According to PBEsol, cubic La3SiCl3 in Pm-3m, no. 221 has a phonon-limited resistivity at 300 K along the best direction of 43.18 μΩ cm, a ratio of the highest to the lowest resistivity by direction of 1.00, a phonon-limited resistivity at 77 K by Ziman's formula of 6.94 μΩ cm, a rise of the phonon-limited resistivity with temperature at 300 K of 0.37 % per K, a Drude lifetime of the electrons at 300 K of 11.0 fs and a plasma energy in PBEsol of 3.21 eV.